Crystal & Space group & Theory & Average volume per atom [Å³ per atom] \\
\hline
SbScY & P4/nmm, No. 129 & DFT-PBEsol & 24.7 \\